Simulation summary

r2SCAN gives SrSnSi<sub>3</sub>O<sub>9</sub> [P-6c2] an rms vibrational amplitude of strontium along a single axis at T = 298 K of 0.104 Å, an rms vibrational amplitude of tin along a single axis at T = 298 K of 0.065 Å, an rms vibrational amplitude of silicon along a single axis at T = 298 K of 0.065 Å and an rms vibrational amplitude of oxygen along a single axis at T = 298 K of 0.090 Å.